Calculated properties

[MACE-MPA-0 (machine-learned potential)] LiZrNO (No. 187): VRH shear modulus G = 68.87 GPa, Hill Young's modulus EH = 182.3 GPa, C11 = 245.3 GPa, C12 = 184.3 GPa, C13 = 74.38 GPa, C33 = 397.4 GPa
[r2SCAN+D3(BJ)-ATM] HgZn3SeTe3 (No. 25), +2.25% shear strain between [100] and [010]: E(ε) − E(0) = 0.627 meV/atom, shear stress τ = 0.317 GPa
[BEEF-vdW] cadmium germanium nitride (No. 122): cell volume per atom = 14 Å^3/atom
[Stillinger-Weber (force field)] ordered Cd0.4Hg0.6Te (No. 160): VRH shear modulus G = 16.51 GPa, Hill Young's modulus EH = 43.85 GPa, C11 = 66.60 GPa, C12 = 31.52 GPa, C13 = 29.20 GPa, C33 = 68.77 GPa
[GGA-PBEsol] CaB2TiO6 (No. 167): bulk elastic modulus = 127 GPa
[HSE] CdMgSSe (No. 160): calculated energy band gap = 2.2 eV
[TPSS] BaTeI (No. 71): cell volume per atom = 45 Å^3/atom
[r²SCAN] MgZn3S3Te (P3m1): me* = 0.19 m₀